With G0W0@r²SCAN (with r²SCAN's spin-orbit coupling added), we obtain for BeGeAs2 (space group I-42d) a theoretical ΔE_g (direct minus fundamental, SOC-corrected G0W0) of 0.37 eV.
Calculations on the BiTeCl/GeBi2Te4 vdW heterojunction with HSE06 with r²SCAN's spin-orbit shift (remark: unreliable, as it has next to no gap) yield a theoretical E_g(BiTeCl) of 1.54 eV.
Calculations on R-3m Bi4Te3 (10-14) covered by Fm-3m Au (111) with r²SCAN+rVV10 (remark: this method failed a lab check: work of separation) yield a W_sep of 1.20 J/m².
Calculations on Fm-3m MnS (100) covered by Fm-3m NbN (100) with r²SCAN+rVV10 (remark: this method failed a lab check: work of separation) yield a W_sep of 1.25 J/m².